DFT (PBEsol) predicts that a two-dimensional crystal of BiSbTe3 has an ionization energy of 5.14 eV. DFT (r2SCAN) predicts that the (11-20) surface of BaZrO3 [R-3c] (8.9 Å film) has an ionization energy of 6.11 eV.